Calculations on the (10-10) surface of wurtzite GaN in P63mc (11.0 Å film) with PET-OMAD-S (machine-learned potential) yield a surface energy of 1.7 J/m2.
Calculations on Co1 Ge2 Ni1(010) surface in Pmn2₁, no. 31 (5.3 Å film) with GGA-PBE yield a surface energy of 2.0 J/m2.